Computed values

compound	symmetry	case	functional	ionization potential (IP) [eV]
GaNi2CeAs (100) surface	I4mm	4.1 Å thick film	r²SCAN	4.02